Computed values

HSE06 on r²SCAN geometries predicts that an O atom (bonded to 4 In; 3.09 Å from the defect) at interstitial H (charge -1; as a hydroxyl; nearest metals In at 2.6 Å, In at 2.7 Å, In at 3.2 Å, In at 3.2 Å and In at 3.4 Å) in amorphous In-Zn oxide (In:Zn = 1:1) (remark: such values missed their lab check; a learned potential made the glass; it may ionize in a larger cell; metals trap two of the electrons, and in HSE06 such forms are almost never as stable as charge +1) has a ¹⁷O NMR quadrupolar coupling parameter C_Q of 2.68 MHz.
r²SCAN+rVV10 gives one He atom in GeSe₂ with an amorphous structure (at the bottleneck of one simulation cell, centered 2.58 Å from the nearest atom of the unperturbed glass, shortest guest–host contact He···Se 2.72 Å) (remark: not checked against measurements; a learned potential made the glass) an overall permeation barrier along the optimal minimum-energy path (MEP) through the glass, referenced to the isolated gas species of 0.28 eV, a diffusion energy barrier ΔE_diff (top of the easiest pathway through the glass, with the lowest-energy site as zero) of 0.31 eV and a ΔE_ZPE for the barrier to permeation of 0.04 eV.